DFT results

We ran transition-state theory on optB88-vdW//r²SCAN+rVV10 on bis(hexafluoroacetylacetonato)copper adsorbed on a full inhibitor layer of aniline (bound by aniline → C6H6N* + ½ H2; 5.4 per nm²) on bare Cu(111) slab (1.48 nm² cell, gas at 10 Pa) (remark: not checked against measurements; crowded by its periodic images; with estimated vibrations) and found that its log₁₀ of the equilibrium fractional surface coverage of the undissociated molecule at 250 °C, reactions excluded is -2.1.
When the reaction Hf(NMe2)4 → HfC8H24N4(H)* (in which the surface's O-H bond parts, with what it took from the surface in brackets; Hf(NMe2)4 = tetrakis(dimethylamido)hafnium) at a full inhibitor layer of butyltrihydroxysilane (bound by Si(nBu)(OH)3 + OH* → SiC4H11O3* + H2O; 4.2 per nm²) on amorphous HfO₂ surface bearing 6.7 OH groups per nm² (1.19 nm² cell, gas at 10 Pa) is calculated with transition-state theory on optB88-vdW//r²SCAN+rVV10 (remark: not checked against measurements; from a constrained structure, not a true saddle; one patch of a glass that a learned potential made; the reference layer relaxed to a lower form; the top may be a constrained point on the way into the layer; with estimated vibrations), the log k (base 10, k in s⁻¹) for the surface reaction from the adsorbed state at 250 °C is -1.7.
When HfCl4 adsorbed on a full inhibitor layer of trimethoxy(propyl)silane (bound by Si(nPr)(OMe)3 + H* → SiC5H13O2* + CH4O; 2.0 per nm²) on native oxide of tungsten, modeled as amorphous WO₃ with 4.1 OH per nm² (1.46 nm² cell) is calculated with transition-state theory on ωB97M-V//r²SCAN+rVV10 (remark: not checked against measurements; one patch of a glass that a learned potential made; with estimated vibrations), the activation energy of non-dissociative desorption at 250 °C (Arrhenius) is 1.01 eV, the base-10 logarithm of the rate constant for desorption of the intact molecule in s⁻¹ at 150 °C is 5.6, the base-10 logarithm of the rate constant for desorption of the intact molecule in s⁻¹ at 250 °C is 7.9 and the base-10 logarithm of the rate constant for desorption of the intact molecule in s⁻¹ at 350 °C is 9.5.
We ran transition-state theory on r²SCAN+rVV10 on the reaction Ru(tmm)(CO)3 → C7H5O3Ru* + H* (by C-H scission; Ru(tmm)(CO)3 = tricarbonyl(trimethylenemethane)ruthenium) on clean WC(0001) (W-terminated) (0.88 nm² cell, gas at 10 Pa) (remark: this method missed its lab check on sticking probabilities; the adsorbed molecule has a nearly broken bond; with estimated vibrations) and found that its log10 of the net rate per site in s⁻¹ at 150 °C, ignoring competing reactions is 4.2, its log10 of the net rate per site in s⁻¹ at 250 °C, ignoring competing reactions is 4.2, its log10 of the net rate per site in s⁻¹ at 350 °C, ignoring competing reactions is 4.1 and its log10 of the net rate per site in s⁻¹ at 450 °C, ignoring competing reactions is 4.1.
We ran optB88-vdW//r²SCAN+rVV10 on the reaction [C6H6N]* + MoO2Cl2 → Cl* + [C6H6N]MoO2Cl at a full inhibitor layer of aniline (bound by aniline + OH* → C6H6N* + H2O; 3.3 per nm²) on hexagonal-phase La₂O₃(0001) hydroxylated to 10.0 OH groups/nm² (1.20 nm² cell) (remark: not checked against measurements; other bonds change too; the separated products may be too high; the slab has a lower form; the surface has many forms, and lower ones may exist) and found that its ΔEr for non-interacting reactants going to non-interacting products is -0.78 eV.
When HfI4 adsorbed on a full inhibitor layer of butanethiol (bound by BuSH → C4H9S* + ½ H2; 6.1 per nm²), less one molecule per cell, on bare W(110) slab (1.48 nm² cell) is calculated with transition-state theory on optB88-vdW//r²SCAN+rVV10 (remark: not checked against measurements; the reference layer relaxed to a lower form; with estimated vibrations), the base-10 logarithm of the rate constant for desorption of the intact molecule in s⁻¹ at 150 °C is 10.5, the base-10 logarithm of the rate constant for desorption of the intact molecule in s⁻¹ at 250 °C is 11.9 and the base-10 logarithm of the rate constant for desorption of the intact molecule in s⁻¹ at 350 °C is 12.8.
We ran transition-state theory on r²SCAN+rVV10 on bis(ethylcyclopentadienyl)ruthenium adsorbed on a full inhibitor layer of 3-hexyne (bound by hexyne + H* → C6H11*; 2.8 per nm²) on native cobalt oxide, modelled as wurtzite CoO(0001) with 5.7 bridging OH/nm² (1.40 nm² cell) (remark: not checked against measurements; with estimated vibrations) and found that its activation energy of non-dissociative desorption at 250 °C (Arrhenius) is 0.55 eV, its log10 of the frequency factor for molecular desorption in s⁻¹ at 250 °C is 18.2, its base-10 logarithm of the rate constant for desorption of the intact molecule in s⁻¹ at 150 °C is 11.7 and its base-10 logarithm of the rate constant for desorption of the intact molecule in s⁻¹ at 250 °C is 12.9.
When Mo(CO)6 adsorbed on a full inhibitor layer of butylphosphonic acid (bound by BuPO3H2 → PC4H10O3* + ½ H2; 5.6 per nm²), less one molecule per cell, on bare (100) face of TiN (1.78 nm² cell) is calculated with transition-state theory on rev-vdW-DF2//r²SCAN+rVV10 (remark: not checked against measurements; its electronic state is in doubt; with estimated vibrations), the base-10 logarithm of the rate constant for desorption of the intact molecule in s⁻¹ at 150 °C is 12.3.
When HfCl4 adsorbed on Si0.5Ge0.5(100), with OH on each dimer's Si and H on its Ge, on alternate sides of the row (1.22 nm² cell) is calculated with transition-state theory on HSE06-D3(BJ)//r²SCAN+rVV10 (remark: not checked against measurements; one random arrangement of the alloy), the activation energy of non-dissociative desorption at 250 °C (Arrhenius) is 1.25 eV, the base-10 logarithm of the rate constant for desorption of the intact molecule in s⁻¹ at 150 °C is 2.2, the base-10 logarithm of the rate constant for desorption of the intact molecule in s⁻¹ at 250 °C is 5.1, the base-10 logarithm of the rate constant for desorption of the intact molecule in s⁻¹ at 350 °C is 7.0 and the base-10 logarithm of the rate constant for desorption of the intact molecule in s⁻¹ at 450 °C is 8.4.
When the reaction RuCpEt(CO)2 → Ru(C5H5)Et(CO)* + CO (RuCpEt(CO)2 = dicarbonyl(cyclopentadienyl)(ethyl)ruthenium) at a full inhibitor layer of bis(dimethylamino)dimethylsilane (bound by SiMe2(NMe2)2 + H* → SiC4H12N* + C2H7N; 2.1 per nm²), less one molecule per cell, on amorphous SiO₂ surface bearing 4.1 OH groups per nm² (1.45 nm² cell, gas at 10 Pa) is calculated with transition-state theory on ωB97M-V//r²SCAN+rVV10 (remark: not checked against measurements; a product has no bond to the surface, and might desorb; from a constrained structure, not a true saddle; one patch of a glass that a learned potential made; the reference layer relaxed to a lower form; the slab has a lower form; with estimated vibrations), the log10 of the net rate per site in s⁻¹ at 150 °C, ignoring competing reactions is -17.8, the log10 of the net rate per site in s⁻¹ at 250 °C, ignoring competing reactions is -14.6 and the log10 of the net rate per site in s⁻¹ at 350 °C, ignoring competing reactions is -12.4.
We ran transition-state theory on HSE06-D3(BJ)//r²SCAN+rVV10 on the reaction [C4H9S]* + HfCl4 → Cl* + [C4H9S]HfCl3 at a full inhibitor layer of butanethiol (bound by BuSH + OH* → C4H9S* + H2O; 5.5 per nm²), less one molecule per cell, on OH-terminated wurtzite ZnO(0001) with a bridging hydroxyl density of 5.6 nm⁻² (1.44 nm² cell, gas at 10 Pa) (remark: not checked against measurements; no saddle was found; other bonds change too; the adsorbed product is only the whole precursor, with a bridging ligand; the polar slab has an unscreened field; the products lie above the transition state; with estimated vibrations) and found that its log10 of the net rate per site in s⁻¹ at 150 °C, ignoring competing reactions is -9.3, its log10 of the net rate per site in s⁻¹ at 250 °C, ignoring competing reactions is -6.4 and its log10 of the net rate per site in s⁻¹ at 350 °C, ignoring competing reactions is -4.4.
When the reaction Ru(dmbd)(CO)2* + H2 → Ru(dmbd)(CO)(H2)* + CO on Si(100)-(2×1), with one H on each dimer atom, carrying the product of Ru(dmbd)(CO)3 → Ru(dmbd)(CO)2* + CO (1.18 nm² cell, gas at 10 Pa) is calculated with transition-state theory on r²SCAN+rVV10 (remark: not checked against measurements; other bonds change too), the log10 of the net rate per site in s⁻¹ at 150 °C, ignoring competing reactions is -18.5, the log10 of the net rate per site in s⁻¹ at 250 °C, ignoring competing reactions is -14.1, the log10 of the net rate per site in s⁻¹ at 350 °C, ignoring competing reactions is -11.1 and the log10 of the net rate per site in s⁻¹ at 450 °C, ignoring competing reactions is -8.9.
When the reaction N-H* + Ru(EtCp)2 → N-Ru(EtCp)* + EtCpH (Ru(EtCp)2 = bis(ethylcyclopentadienyl)ruthenium) at a full inhibitor layer of octylphosphonic acid (bound by OctPO3H2 + NH2* → PC8H18O3* + NH3; 4.3 per nm²), less one molecule per cell, on amorphous Si3N4 with 4.3 NH2 and 4.3 NH per nm² (1.16 nm² cell, gas at 10 Pa) is calculated with transition-state theory on r²SCAN+rVV10 (remark: not checked against measurements; from a constrained structure, not a true saddle; its edge-sharing tetrahedra may be unusually reactive; one patch of a glass that a learned potential made; the final products' energy is unknown; the reference layer relaxed to a lower form; the slab has a lower form; with estimated vibrations), the log10 of the net rate per site in s⁻¹ at 150 °C, ignoring competing reactions is -75.1, the log10 of the net rate per site in s⁻¹ at 250 °C, ignoring competing reactions is -61.0 and the log10 of the net rate per site in s⁻¹ at 350 °C, ignoring competing reactions is -51.4.
When H2 adsorbed on amorphous TiO₂ with 4.1 OH per nm², functionalized through O-H* + Ru(cymene)(chd) → O-Ru(cymene)(chd·H)*, chd = cyclohexadiene (1.46 nm² cell) is calculated with transition-state theory on r²SCAN+rVV10 (remark: not checked against measurements; one patch of a glass that a learned potential made), the base-10 logarithm of the rate constant for desorption of the intact molecule in s⁻¹ at 350 °C is 13.0 and the base-10 logarithm of the rate constant for desorption of the intact molecule in s⁻¹ at 450 °C is 13.0.
When the reaction [C4H9O3P]H* + HfCl4 → [C4H9O3P]HfCl3* + HCl at a full inhibitor layer of butylphosphonic acid (bound by BuPO3H2 → PC4H10O3* + ½ H2; 4.8 per nm²) on bare Pt(111) slab (1.67 nm² cell, gas at 10 Pa) is calculated with transition-state theory on r²SCAN+rVV10 (remark: not checked against measurements; from a constrained structure, not a true saddle; with estimated vibrations), the Arrhenius activation energy referenced to the adsorbed state at 250 °C is 0.74 eV, the log10 of the pre-exponential factor for the reaction from the adsorbed state in s⁻¹ at 250 °C is 13.1, the log k (base 10, k in s⁻¹) for the surface reaction from the adsorbed state at 250 °C is 6.0 and the log10 of the reaction probability at 250 °C is -2.4.
We ran transition-state theory on r²SCAN+rVV10 on the reaction [C6H6N]* + Ru(tmm)(CO)3 → [C6H6N]Ru(tmm)(CO)2* + CO (Ru(tmm)(CO)3 = tricarbonyl(trimethylenemethane)ruthenium) at a full inhibitor layer of aniline (bound by aniline + OH* → C6H6N* + H2O; 3.8 per nm²) on disordered RuO₂ adlayer on Ru(0001) with surface OH coverage of 3.8 per nm² (model of native RuOx on Ru) (1.57 nm² cell, gas at 10 Pa) (remark: not checked against measurements; from a constrained structure, not a true saddle; one patch of a glass that a learned potential made; with estimated vibrations) and found that its log10 of the pre-exponential factor for the reaction from the adsorbed state in s⁻¹ at 250 °C is 12.8.
We ran rev-vdW-DF2//r²SCAN+rVV10 on the reaction Mo(CO)6 → Mo(CO)5* + CO* on bare (100) face of TiC (1.21 nm² cell) (remark: not checked against measurements) and found that its reaction energy to the adsorbed products relative to the separated reactants (annealed surface) is -1.36 eV.
When tricarbonyl(trimethylenemethane)ruthenium adsorbed on a full inhibitor layer of ethanol (bound by EtOH + OH* → C2H5O* + H2O; 4.5 per nm²) on hydroxylated m-ZrO₂(-111) surface (4.5 bridging OH/nm²) (1.33 nm² cell) is calculated with HSE06-D3(BJ)//r²SCAN+rVV10 (remark: not checked against measurements), the non-dissociative adsorption energy (negative if bound) is -0.57 eV.
We ran transition-state theory on ωB97M-V//r²SCAN+rVV10 on the reaction Hf(NEtMe)4 → Hf(NEtMe)3* + NEtMe* (Hf(NEtMe)4 = tetrakis(ethylmethylamido)hafnium) on a-Al₂O₃ (F coverage: 7.2 nm⁻²) (2.22 nm² cell, gas at 10 Pa) (remark: r2SCAN+rVV10 missed its lab check on sticking probabilities; includes a rearrangement of the surface; one patch of a glass that a learned potential made; the slab has a lower form) and found that its Arrhenius activation energy referenced to the adsorbed state at 250 °C is 0.89 eV and its log k (base 10, k in s⁻¹) for the surface reaction from the adsorbed state at 250 °C is 4.1.
When the reaction O-H* + Ru(EtCp)(dmpd) → O-Ru(EtCp)* + Hdmpd (Ru(EtCp)(dmpd) = (2,4-dimethylpentadienyl)(ethylcyclopentadienyl)ruthenium) on native oxide of molybdenum, modeled as amorphous MoO₃ with 4.1 OH per nm² (1.46 nm² cell) is calculated with HSE06-D3(BJ)//r²SCAN+rVV10 (remark: r2SCAN+rVV10 missed its lab check on barriers; an electron probably moves on adsorption; from a constrained structure, not a true saddle; its electronic state is in doubt; one patch of a glass that a learned potential made; the adsorbed molecule is an ion), the activation energy Ea referenced to the adsorbed state is 1.94 eV.
When the reaction MoF6 → MoF4* + F* + F* on bare Ta(110) slab (1.23 nm² cell) is calculated with optB88-vdW//r²SCAN+rVV10 (remark: not checked against measurements; a structure isn't fully relaxed; its electronic state is in doubt; other bonds change too), the reaction energy to the adsorbed products relative to the separated reactants (annealed surface) is -7.26 eV.
When the reaction C7H15F3NSi* → CH2* + C6H13F3NSi* at a full inhibitor layer of (dimethylamino)dimethyl(3,3,3-trifluoropropyl)silane (bound by SiMe2(C2H4CF3)(NMe2) → SiC7H15NF3* + ½ H2; 1.9 per nm²) on bare Ru(0001) (1.57 nm² cell) is calculated with optB88-vdW//r²SCAN+rVV10 (remark: r2SCAN+rVV10 missed its lab check on layers' densities and losses), the energy barrier to reaction is 0.23 eV.
We ran r²SCAN+rVV10 on the reaction C5H15N2Si* → CH3* + C4H12N2Si* at a full inhibitor layer of tris(dimethylamino)(methyl)silane (bound by SiMe(NMe2)3 → SiC5H15N2* + C2H6N*; 1.3 per nm²) on bare Mo(110) slab (1.54 nm² cell) (remark: this method missed its lab check on layers' densities and losses; a higher saddle may lie on the way) and found that its energy barrier to reaction is 0.88 eV.
We ran transition-state theory on optB88-vdW//r²SCAN+rVV10 on the reaction Ru(acac)3 → C15H20O6Ru* + H* (by C-H scission, on the surface's metal atoms; Ru(acac)3 = tris(acetylacetonato)ruthenium) on clean c-TaN(100), distorted (1.54 nm² cell, gas at 10 Pa) (remark: r2SCAN+rVV10 missed its lab check on sticking probabilities; a structure isn't fully relaxed; assumes that the H is carried off; crowded by its periodic images; its electronic state is in doubt; the adsorbed molecule has a nearly broken bond; the ideal slab's distortion is peculiar to this cell; with estimated vibrations) and found that its log10 of the net rate per site in s⁻¹ at 150 °C, ignoring competing reactions is 4.1, its log10 of the net rate per site in s⁻¹ at 250 °C, ignoring competing reactions is 4.1, its log10 of the net rate per site in s⁻¹ at 350 °C, ignoring competing reactions is 4.0 and its log10 of the net rate per site in s⁻¹ at 450 °C, ignoring competing reactions is 4.0.
We ran transition-state theory on HSE06-D3(BJ)//r²SCAN+rVV10 on the reaction C2H5O* + H2 → EtOH + H* at a full inhibitor layer of ethanol (bound by EtOH + OH* → C2H5O* + H2O; 4.7 per nm²) on amorphous Ta₂O₅ surface bearing 4.7 OH groups per nm² (1.27 nm² cell, gas at 10 Pa) (remark: r2SCAN+rVV10 missed its lab check on layers' densities and losses; a higher saddle may lie on the way; an unconfirmed saddle; one patch of a glass that a learned potential made; the loss may only thin the layer; the slab has a lower form; with estimated vibrations) and found that its log10 of the net rate per site in s⁻¹ at 150 °C, ignoring competing reactions is -14.3, its log10 of the net rate per site in s⁻¹ at 250 °C, ignoring competing reactions is -10.2, its log10 of the net rate per site in s⁻¹ at 350 °C, ignoring competing reactions is -7.6 and its log10 of the net rate per site in s⁻¹ at 450 °C, ignoring competing reactions is -6.0.